Computed values

[r2SCAN-D4/SMD//B3LYP-D4] cleavage of the B–O bond of [B(OH)2F-OSiH3]⁻ (a cluster model for borosilicate glass) by OH⁻ in water, 3 further explicit waters, etchant at 1 mol/L, dissociative path (remark: this method missed its lab check; continuum solvation is poor at so high a charge): G(reactant complex) − G(separated reactants) at 25 °C = 27.6 kJ/mol, Gibbs energy of the first transition state relative to the separated reactants (B-O breaks, 25 °C) = 63.8 kJ/mol, ΔG(separated reactants → intermediate) for bond cleavage without replacement at 25 °C = 26.0 kJ/mol, relative free energy ΔG of transition state 2 (B–O bond making accompanied by 2 H transfers) at 25 °C with the separated reactants taken as zero = 63.1 kJ/mol, G(product complex) − G(separated reactants) at 25 °C = 1.4 kJ/mol
[ωB97M-V/C-PCM//B3LYP-D4] In–N hydrolysis (cluster: InCl2(H2O)-NH2, model for: InN, reagent and solvent: water), 3 further explicit waters, in pure water, hydrolysis (remark: this method missed its lab check; includes the metal's uptake of water; the metal may hold too few waters): G(reactant complex) − G(separated reactants) at 25 °C = -25.4 kJ/mol, Gibbs energy of activation Δ‡G from separated reactants (indium–nitrogen bond cleavage, T = 25 °C) = 31.1 kJ/mol, G(product complex) − G(separated reactants) at 25 °C = -1.9 kJ/mol
[LC-ωPBE-D3(BJ)/SMD//B3LYP-D4] the aqueous cleavage of the Si-O bond of Si(OH)-O at a corner of the prism Si6O9, on the edge between its two triangles, whose other corners bear H (a cluster model of SiO2) by water, 3 further explicit waters, in pure water, associative path (remark: this method missed its lab check): G(reactant complex) − G(separated reactants) at 25 °C = 15.2 kJ/mol, G(TS1) − G(separated reactants) for Si–O formation at 25 °C = 50.2 kJ/mol, free energy of intermediate 1 (adduct) at 25 °C with respect to the separated reactants = 43.4 kJ/mol, ΔG(separated reactants → adduct Int2) at 25 °C = 73.9 kJ/mol, G(TS3) − G(separated reactants) at 25 °C for Si–O bond breaking with 2 H transfers = 94.9 kJ/mol, G(product complex) − G(separated reactants) at 25 °C = 15.0 kJ/mol
[LC-ωPBE-D3(BJ)/SMD//B3LYP-D4] Ge–Si hydrolysis (cluster: GeH(SiH3)2-SiH3, model for: SiGe, reagent and solvent: water), 3 further explicit waters, in pure water, direct path with no adduct (remark: this method missed its lab check): G(reactant complex) − G(separated reactants) at 25 °C = 20.4 kJ/mol, ΔG‡ relative to separated reactants (Ge–O forming, Ge–Si breaking, 4 H transfers, 25 °C) = 205.8 kJ/mol, G(product complex) − G(separated reactants) at 25 °C = 38.8 kJ/mol